- CsCoUS3 in Cmcm: r2SCAN+rVV10 occupied U 5f band centre relative to E$_{F}$ -1.02 eV, 3p-projected electron count per S site in the occupied bands 4.6, occupied S 3p band centre relative to E$_{F}$ -3.85 eV
- Mn6AlGe in P4/mmm: DFT (r2SCAN) occupied Ge 4p band centre relative to E$_{F}$ -4.20 eV
- CuMnFe$_{4}$O$_{8}$ in F-43m: r2SCAN+U occupied Cu 3d band centre relative to E$_{F}$ -2.21 eV, occupied Mn 3d band centre relative to E$_{F}$ -2.25 eV, occupied Fe 3d band centre relative to E$_{F}$ -6.25 eV
- NiPt5Bi in P4/mmm: DFT (r2SCAN) occupied Ni 3d band centre relative to E$_{F}$ -2.54 eV, occupied Pt 5d band centre relative to E$_{F}$ -3.29 eV, occupied Bi 6s band centre relative to E$_{F}$ -11.44 eV
- Na$_{4}$Ce$_{3}$MnSe$_{8}$ in R-3m: r2SCAN+rVV10 occupied Ce 4f band centre relative to E$_{F}$ -0.56 eV